crystal  symmetry  system  method  remark  result
Ta5V5Si6  Amm2  N_i[0] defect, 32-atom cell, μ_i = μ_i(pure element)  MACE-MPA-0 (machine-learned potential)  -  formation energy -2.74 eV
Sc3Sb2S  P-3m1  (11-20) slab, film thickness 3.9 Å  HISS  doubtful: it includes the strain energy of another functional's geometry  surface energy 0.87 J/m²